Calculated properties

| formula | space group | theory | remark | energy of mixing from CsRbAuP and CsRbAuAs in the Ama2 structure [meV/atom] |
|---|---|---|---|---|
| ordered CsRbAuAs$_{0.5}$P$_{0.5}$ | Pm | rSCAN | doubtful: it includes the strain energy of another functional's geometry | 0.021 |